formula & symmetry & case & theory & electron affinity (EA) [eV] \\
\hline
Li2GaAlO4 (010) surface & C2/m & 4.3 Å thin film & HSE06@PBE & 3.10 \\